Computed values

Within PBE0-D3(BJ), the gas-phase reaction InFCl2 → InFCl + Cl is found to have a In-Cl distance to the leaving ligand in the reactant of 2.287 Å, a total Wiberg-Mayer bond order to the leaving ligand of 0.95, a relaxed force constant of the bond that breaks of 238 N/m, a Bader charge on the leaving ligand in the reactant of -0.53 e and an electronic dissociation energy to unrelaxed fragments of 357 kJ/mol. Within PBE0-D3(BJ), the gas-phase reaction InCl2Br → InClBr + Cl is found to have a In-Cl distance to the leaving ligand in the reactant of 2.298 Å, a total Wiberg-Mayer bond order to the leaving ligand of 0.92, a relaxed force constant of the bond that breaks of 228 N/m, a Bader charge on the leaving ligand in the reactant of -0.55 e and an electronic dissociation energy to unrelaxed fragments of 359 kJ/mol. Within PBE0-D3(BJ), the gas-phase reaction InCl(NMe2)2 → In(NMe2)2 + Cl (remark: a structure keeps a stray imaginary mode) is found to have a In-Cl distance to the leaving ligand in the reactant of 2.338 Å, a total Wiberg-Mayer bond order to the leaving ligand of 0.86, a relaxed force constant of the bond that breaks of 194 N/m, a Bader charge on the leaving ligand in the reactant of -0.62 e and an electronic dissociation energy to unrelaxed fragments of 414 kJ/mol. Within PBE0-D3(BJ), the gas-phase reaction InCl2(Me-amd) → InCl(Me-amd) + Cl (Me-amd: N,N'-dimethylacetamidinato) is found to have a In-Cl distance to the leaving ligand in the reactant of 2.327 Å, a total Wiberg-Mayer bond order to the leaving ligand of 0.86, a relaxed force constant of the bond that breaks of 204 N/m, a Bader charge on the leaving ligand in the reactant of -0.61 e and an electronic dissociation energy to unrelaxed fragments of 401 kJ/mol.